Si diffusion along the coherent interface of Rh(111) with Ru(0001), matched at 1:1 surface cells, rotated by 0°, Ru strained by -0.6% and -0.6% by RPBE (remark: the same calculation in r2SCAN missed its lab check; an idealized interface) → ΔE_sub of Si relative to the most stable Si state there 0.00 eV, relative energy of the substitutional Si–vacancy pair on Rh sites, referenced to the most stable Si state there 1.53 eV
silicon diffusion along the (11-21)[1-100] symmetric tilt grain boundary in hexagonal close-packed ruthenium by GGA-PBEsol (remark: the same calculation in r2SCAN missed its lab check) → ΔE_sub of Si relative to the most stable Si state there 0.00 eV, relative energy of the substitutional Si–vacancy pair on Ru sites, referenced to the most stable Si state there 1.88 eV
Si diffusion along the Σ3(111)[1-10] symmetric tilt GB in fcc Ir by r²SCAN (remark: this method missed its lab check) → ΔE_sub of Si relative to the most stable Si state there 0.00 eV, relative energy of the substitutional Si–vacancy pair on Ir sites, referenced to the most stable Si state there 1.18 eV
Si diffusion along the coincidence interface of Mo(001) with TiN(001), matched at 8:9 surface cells, rotated by 45°, TiN strained by -0.7% and -0.7% by GGA-PBEsol (remark: the same calculation in r2SCAN missed its lab check; an idealized interface) → ΔE_sub of Si relative to the most stable Si state there 0.00 eV, relative energy of the substitutional Si–vacancy pair on Mo sites, referenced to the most stable Si state there 0.87 eV, energy of interstitial or interstitialcy Si above the most favourable Si configuration there 1.57 eV
Si diffusion along the coincidence interface of Ir(111) with Si-terminated 3C-SiC(111), matched at 4:3 surface cells, rotated by 30°, SiC strained by 1.9% and 1.9% by GGA-PBEsol (remark: the same calculation in r2SCAN missed its lab check; an idealized interface) → ΔE_sub of Si relative to the most stable Si state there 0.00 eV, relative energy of the substitutional Si–vacancy pair on Ir sites, referenced to the most stable Si state there 1.40 eV, energy of interstitial or interstitialcy Si above the most favourable Si configuration there 2.63 eV
diffusive transport of silicon along the Σ3[1-10](111) symmetric tilt GB in molybdenum (bcc) by r²SCAN (remark: this method missed its lab check) → ΔE_sub of Si relative to the most stable Si state there 0.00 eV, energy of interstitial or interstitialcy Si above the most favourable Si configuration there 0.11 eV